crystal; symmetry; functional; remark; E_f [eV/atom]
hexagonal CuGeSr; P63/mmc, hexagonal; rev-vdW-DF2; doubtful: it includes the strain energy of another functional's geometry; -0.45
tetragonal CoPdTi6; I4/mmm, tetragonal; LDA; doubtful: it includes the strain energy of another functional's geometry; -0.24